DFT results

orthorhombic Y3Ir3Ga (space group Cmcm, no. 63); DFT-r2SCAN; Y 4d partial density of states at the Fermi level per eV per Y atom: 0.52; Ir 5d partial density of states at the Fermi level per eV per Ir atom: 0.38; Ga 4s partial density of states at the Fermi level per eV per Ga atom: 0.053; Ga 4p partial density of states at the Fermi level per eV per Ga atom: 0.30
monoclinic La4RuSi (space group C2/c, no. 15); DFT-r2SCAN (remark: metallic, and in good metals electrons carry most of the heat); K/G: 1.86; longitudinal wave speed c_L: 3.09 km/s; shear wave velocity: 1.73 km/s; average elastic wave velocity v_m: 1.93 km/s; Debye temperature (Θ_D): 186 K; κ_L,min: 0.38 W m⁻¹ K⁻¹
cubic HfTiIrPd (space group F-43m, no. 216); DFT-r2SCAN; interband contribution to ε_2 at 0.5 eV: 78; interband contribution to ε_2 at 0.75 eV: 64; interband contribution to ε_2 at 1 eV: 50; interband contribution to ε_2 at 1.25 eV: 22; interband contribution to ε_2 at 1.5 eV: 14; interband contribution to ε_2 at 2 eV: 9.7
orthorhombic Cr2IrPt (space group Pmm2, no. 25); DFT-r2SCAN; DOS(E_F) (with SOC): 0.71 per eV per atom; cohesive energy including spin-orbit coupling: 4.92 eV atom⁻¹
cubic Au3TaSe4 (space group P-43m, no. 215); r2SCAN+rVV10; rate of change of the band gap with pressure: 64.8 meV/GPa; theoretical band gap volume deformation potential: -2.26 eV; theoretical slope of the minimum direct gap vs. ln(V/V_0): 1.43 eV; bulk modulus B: 34.9 GPa
cubic Sc2IrPt (space group Fm-3m, no. 225); DFT-r2SCAN; electron occupation of the 3d subshell per scandium atom: 1.8; scandium 3d band centre (filled states only, Fermi level at zero): -3.16 eV; electron occupation of the 5d subshell per iridium atom: 8.1; iridium 5d band centre (filled states only, Fermi level at zero): -2.99 eV; electron occupation of the 5d subshell per platinum atom: 9.0; platinum 5d band centre (filled states only, Fermi level at zero): -4.02 eV
monoclinic LiUNbO6 (space group P21/c, no. 14); DFT-r2SCAN; theoretical E_g^dir: 2.33 eV; theoretical SOC-corrected band gap: 1.96 eV
trigonal Rb3CaSn2Cl9 (space group P-3m1, no. 164); r2SCAN+rVV10; Ca–Cl nearest-neighbor distance: 2.67 Å; Sn–Cl nearest-neighbor distance: 2.74 Å; Rb–Cl nearest-neighbor distance: 3.75 Å